DFT results

[GGA-PBEsol] aluminum (Al) (Fm-3m, #225), (335) slab, unreconstructed (111) vicinal (remark: not checked against measurements): E_vac − EF = 4.2 eV [experiment: Al (α-Al, fcc, Fm-3m): work function 4.28 eV]
[transition-state theory on RPBE//r2SCAN+rVV10] SiO2(101) surface in the α-cristobalite phase with a silanol number of 4.9 OH/nm² (single silanols), etch step (*O)2SiF2 + H2S(g) → (*O)SiF2(SH) + *OH (H2S breaking the Si-O back bond; once the site has reacted with 1 HF), periodic slab with a lateral area of 1.63 nm² (remark: r2SCAN+rVV10 missed its lab check on barriers; a higher saddle may lie on the way): base-10 logarithm of the reaction rate in s⁻¹ per unoccupied site, starting from the gaseous reactant at 1 Torr and 25 °C = -27.7, base-10 logarithm of the reaction rate in s⁻¹ per unoccupied site, starting from the gaseous reactant at 1 Torr and 250 °C = -15.1, base-10 logarithm of the reaction rate in s⁻¹ per unoccupied site, starting from the gaseous reactant at 1 Torr and 600 °C = -8.2, base-10 logarithm of the first-order rate constant in s⁻¹ for reaction of the adsorbed reactant at 25 °C = -19.4